Crystal; Case; Theory; Remark; Log10 of the rate of crossing the barrier in s⁻¹ (from the gas at 1 Torr, per free site, 25 °C); Log10 of the rate of crossing the barrier in s⁻¹ (from the gas at 1 Torr, per free site, 250 °C); Log10 of the rate of crossing the barrier in s⁻¹ (from the gas at 1 Torr, per free site, 600 °C)
mono-F-terminated Si(100)-(2×1) (one F bonded to each dimer atom); "etch step F2(g) → F (on a further Ge and a further Si) + F (on a further Si), with the surface's Ge-Si parted (the first reaction of F2 near the Si-Ge back bond of (*Ge)SiF3; once the site has reacted with 2 F2; Ge in place of three of the site's Si neighbours), 1.18 nm² cell"; transition-state theory on rev-vdW-DF2//r2SCAN+rVV10; "r2SCAN+rVV10 missed its lab check on barriers; a lower path may exist; another bond may react more easily; the saddle may be that of another motion"; 1.2; 2.0; 2.6